Computed values

We ran r2SCAN+rVV10 on K3Mg2Cl7 (001) (I4/mmm) and found that its surface energy σ is 0.19 J/m². We ran DFT-r2SCAN on tetragonal cadmium phosphide (101) and found that its non-dissociative CH4 adsorption energy with the r2SCAN functional is -0.08 eV. We ran DFT-r2SCAN on BaGa2SiS6 (001) (P1) (remark: may be polar) and found that its surface energy σ is 0.52 J/m². We ran r2SCAN+rVV10 on CuTeSe (P213) and found that its magnetic moment is 0.00 μ_B/atom. We ran DFT-r2SCAN on ZrCuGa2 (P4/mmm) (remark: 36% if the elements aren't told apart) and found that its area fraction of the dominant facet family in the Wulff shape is 29.3 %. When Hg7Zn24GeSe32 (Cm) is calculated with DFT-HSE06, the atomic volume is 24.7 Å³ per atom. When CaAgAsO4 (Pnma) is calculated with DFT-HSE06, the calculated VBM–CBM gap is 3.43 eV. When copper-site nickel (Ni_Cu) in Ba2Cu3VS6 (C2/c) is calculated with r2SCAN, against HSE06's band edges, the donor depth below Ec is 0.97 eV, the deepest defect energy level (above the VBM or below the CBM, whichever is closer) is 0.59 eV, the acceptor ionization energy ΔEA from the valence band edge is 1.41 eV, the defect capture barrier Eb (classical) is 0.54 eV and the photon energy at the acceptor emission maximum is 0.73 eV.